GGA-PBEsol run on tetragonal Co5Si3U in P4/mmm, tetragonal, (001) in-plane biaxial strain of +2.25%, no out-of-plane cell relaxation (remark: doubtful: a control may not isolate what it is meant to, or may not be quite as described) finished: density of states within about 0.2 eV of the Fermi level = 1.552 states/eV per atom, largest spin moment on one atom = 1.450 μB
GGA-PBEsol run on tetragonal O3PbV in P4/mmm, tetragonal finished: bulk modulus = 205 GPa
HISS run on tetragonal BiC4Gd4Sb in P4/mmm, tetragonal finished: density of states within about 0.2 eV of the Fermi level = 0.236 states/eV per atom, spin polarisation near the Fermi level = -3.97 %, largest spin moment on one atom = 6.970 μB
optB86b-vdW run on tetragonal NiPt2Sn in P4/mmm, tetragonal finished: density of states within about 0.2 eV of the Fermi level = 0.408 states/eV per atom, mean Fermi velocity = 2.283 10⁵ m/s
MACE-MPA-0 (machine-learned potential) run on tetragonal strontium tin oxide (SrSnO3) in P4/mbm, tetragonal finished: energy of formation = -2.4 eV/atom
PET-OMAD-S (machine-learned potential) run on monoclinic AgCuSe6 in C2/m, monoclinic (remark: doubtful: it includes the strain energy of another functional's geometry) finished: energy of formation = 0.1 eV/atom
PET-MAD-S 1.6 (machine-learned potential) run on AgCuAl2S4 in I-42m (remark: without LO-TO splitting) finished: top optical phonon = 444 cm-1
DFT-LDA run on Sc3CoSn3Ge2 in P-62m finished: density of states within about 0.2 eV of the Fermi level = 0.872 states/eV per atom